We ran r²SCAN shifted to the HSE06 gap on monoclinic BaZn2F6 (No. 12) and found that its refractive index at 589 nm for light polarized along a is 1.45, its nb(589 nm) is 1.47 and its index of refraction at 589 nm for light polarized perpendicular to the ab-plane is 1.47.

When tetragonal BaPm2PdO5 (No. 127) is calculated with r²SCAN shifted to the HSE06 gap, the ordinary index no at 589 nm (E ⊥ c) is 2.19 and the index of refraction along c at a wavelength of 589 nm is 2.26.

When trigonal RbK3(TeO3)2 (No. 147) is calculated with r²SCAN shifted to the HSE06 gap, the ordinary index no at 589 nm (E ⊥ c) is 1.77 and the index of refraction along c at a wavelength of 589 nm is 1.67.

When trigonal AcBiSnO6 (No. 163) is calculated with r²SCAN shifted to the HSE06 gap, the ordinary index no at 589 nm (E ⊥ c) is 2.03 and the index of refraction along c at a wavelength of 589 nm is 1.98.

When NaAuP2 (C2/c) is calculated with r²SCAN shifted to the HSE06 gap, the nb(589 nm) is 3.51, the refractive index at 27° from [001] at a wavelength of 589 nm is 3.58 and the refractive index at 589 nm in a direction 59° from the a axis is 4.27.

When Tl2SiSe3 (P-1) is calculated with r²SCAN+rVV10 shifted to the HSE06 gap, the refractive index at 589 nm in a direction 24° from the a axis is 2.99, the n (λ = 589 nm, E at 39° to b) is 3.06 and the refractive index at 27° from [001] at a wavelength of 589 nm is 3.35.

When orthorhombic Li5PuSe4 (No. 71) is calculated with r²SCAN shifted to the HSE06 gap, the refractive index at 589 nm for light polarized along a is 2.25, the nb(589 nm) is 2.16 and the index of refraction along c at a wavelength of 589 nm is 2.11.

When triclinic Cs2Np3O8(SeO3)2 (No. 2) is calculated with r²SCAN shifted to the HSE06 gap, the refractive index at 13° from [001] at a wavelength of 589 nm is 1.78, the n (λ = 589 nm, E at 53° to b) is 1.84 and the refractive index at 589 nm in a direction 36° from the a axis is 1.88.

We ran r²SCAN+rVV10 shifted to the HSE06 gap on rhombohedral thallium tribromide (TlBr3) (No. 148) and found that its ordinary index no at 589 nm (E ⊥ c) is 2.46 and its index of refraction along c at a wavelength of 589 nm is 2.50.

We ran r²SCAN shifted to the HSE06 gap on Eu(NH3)(BH4)2 (Pnma) and found that its refractive index at 589 nm for light polarized along a is 1.69, its nb(589 nm) is 1.70 and its index of refraction along c at a wavelength of 589 nm is 1.70.

We ran r²SCAN shifted to the HSE06 gap + SOC on rhombohedral BiCO3 (No. 166) and found that its ordinary index no at 589 nm (E ⊥ c) is 2.50 and its index of refraction along c at a wavelength of 589 nm is 3.21.

When monoclinic SbAsO4 (No. 11) is calculated with r²SCAN+rVV10 shifted to the HSE06 gap, the refractive index at 43° from [001] at a wavelength of 589 nm is 1.91, the refractive index at 589 nm in a direction 47° from the a axis is 2.02 and the nb(589 nm) is 2.09.

When orthorhombic RbCuHfSe2S (No. 63) is calculated with r²SCAN shifted to the HSE06 gap, the refractive index at 589 nm for light polarized along a is 3.07, the nb(589 nm) is 2.65 and the index of refraction along c at a wavelength of 589 nm is 3.16.

We ran r²SCAN+U shifted to the HSE06 gap on orthorhombic CaMnO(BO3) (No. 62) and found that its refractive index at 589 nm for light polarized along a is 1.82, its nb(589 nm) is 1.98 and its index of refraction along c at a wavelength of 589 nm is 1.95.

We ran r²SCAN+rVV10 shifted to the HSE06 gap on monoclinic Tl3HoSc2Se6 (No. 12) and found that its refractive index at 589 nm for light polarized along a is 3.15, its nb(589 nm) is 3.16 and its index of refraction at 589 nm for light polarized perpendicular to the ab-plane is 3.39.

When orthorhombic Rb2EuI4 (No. 55) is calculated with r²SCAN+rVV10 shifted to the HSE06 gap, the refractive index at 589 nm for light polarized along a is 1.75, the nb(589 nm) is 1.75 and the index of refraction along c at a wavelength of 589 nm is 1.77.

When TlIn2GaBr4 (P2/m) is calculated with r²SCAN+rVV10 shifted to the HSE06 gap, the nb(589 nm) is 2.72, the refractive index at 589 nm in a direction 32° from the a axis is 2.73 and the refractive index at 13° from [001] at a wavelength of 589 nm is 2.74.

When orthorhombic Bi2ZrO5 (No. 62) is calculated with r²SCAN shifted to the HSE06 gap, the refractive index at 589 nm for light polarized along a is 2.71, the nb(589 nm) is 2.71 and the index of refraction along c at a wavelength of 589 nm is 2.55.

We ran r²SCAN shifted to the HSE06 gap on monoclinic NaCr3S5 (No. 12) and found that its refractive index at 589 nm in a direction 12° from the a axis is 3.08, its refractive index at 22° from [001] at a wavelength of 589 nm is 3.17 and its nb(589 nm) is 3.33.

We ran r²SCAN+rVV10 shifted to the HSE06 gap on monoclinic C6H4Cl2CuN2 (No. 14) and found that its refractive index at 589 nm in a direction 3° from the a axis is 1.66, its index of refraction at 589 nm almost perpendicular to the ab-plane is 1.82 and its nb(589 nm) is 1.98.

When monoclinic Li2NpSn3Se6 (No. 12) is calculated with r²SCAN+rVV10 shifted to the HSE06 gap, the n (λ = 589 nm, E at 4° to b) is 3.11, the refractive index at 589 nm in a direction 7° from the a axis is 3.20 and the index of refraction at 589 nm almost perpendicular to the ab-plane is 3.32.

When orthorhombic lutetium manganite (LuMnO3) (No. 62) is calculated with r²SCAN+U shifted to the HSE06 gap, the refractive index at 589 nm for light polarized along a is 2.40, the nb(589 nm) is 2.28 and the index of refraction along c at a wavelength of 589 nm is 2.52.

When monoclinic silicon(II) chloride (SiCl2) (No. 15) is calculated with r²SCAN+rVV10 shifted to the HSE06 gap, the refractive index at 589 nm nearly parallel to a* is 1.81, the nb(589 nm) is 1.81 and the refractive index at 5° from [001] at a wavelength of 589 nm is 1.83.

Experimentally, PbAs2O6 (P-31m) has a refractive index of 2.2 (average index). We ran r²SCAN shifted to the HSE06 gap on hexagonal PbAs2O6 (No. 193) and found that its ordinary index no at 589 nm (E ⊥ c) is 2.03 and its index of refraction along c at a wavelength of 589 nm is 2.06.

We ran r²SCAN+U shifted to the HSE06 gap on triclinic vanadyl difluoride (VOF2) (No. 1) and found that its refractive index at 589 nm in a direction 42° from the a axis is 1.72, its n (λ = 589 nm, E at 40° to b) is 1.99 and its n (λ = 589 nm, E at 50° to b) is 2.60.

We ran r²SCAN shifted to the HSE06 gap on triclinic Ti2ON2 (No. 1) and found that its refractive index at 589 nm in a direction 49° from the a axis is 3.29, its refractive index at 589 nm in a direction 44° from the a axis is 3.38 and its n (λ = 589 nm, E at 39° to b) is 3.41.

When RbMgAuSe2 (Cmme) is calculated with r²SCAN+rVV10 shifted to the HSE06 gap, the refractive index at 589 nm for light polarized along a is 2.39, the nb(589 nm) is 2.38 and the index of refraction along c at a wavelength of 589 nm is 2.44.

We ran r²SCAN+rVV10 shifted to the HSE06 gap on monoclinic LiTl3S2 (No. 12) and found that its nb(589 nm) is 3.46, its index of refraction at 589 nm almost perpendicular to the ab-plane is 3.63 and its refractive index at 589 nm in a direction 10° from the a axis is 4.04.

We ran r²SCAN+rVV10 shifted to the HSE06 gap on monoclinic C6H14CuN2O6 (No. 4) and found that its refractive index at 42° from [001] at a wavelength of 589 nm is 1.56, its nb(589 nm) is 1.64 and its refractive index at 589 nm in a direction 30° from the a axis is 1.70.

We ran r²SCAN+rVV10 shifted to the HSE06 gap on NaAuSiH6 (P1) and found that its principal refractive index at 589 nm approximately along b* is 1.82, its refractive index at 589 nm in a direction 5° from the a axis is 1.87 and its refractive index at 7° from [001] at a wavelength of 589 nm is 1.91.

When triclinic C15H12BrFN2O4 (No. 1) is calculated with r²SCAN+rVV10 shifted to the HSE06 gap, the n (λ = 589 nm, E at 10° to b) is 1.64, the refractive index at 589 nm in a direction 24° from the a axis is 1.83 and the refractive index at 26° from [001] at a wavelength of 589 nm is 1.93.

We ran r²SCAN shifted to the HSE06 gap + SOC on rhombohedral Ba2BiTaO6 (No. 148) and found that its ordinary index no at 589 nm (E ⊥ c) is 2.35 and its index of refraction along c at a wavelength of 589 nm is 2.33.